Simulation summary

| Compound | Space group | System | Functional | Total magnetic moment per cell [μB] | Largest local magnetic moment (spin contribution) [μB] |
|---|---|---|---|---|---|
| TiSiC2 | P3m1, #156 | B_C center (next to 3 Si and 1 Ti), B doping level: 6.25% | GGA-PBEsol | 1 | 0.309 |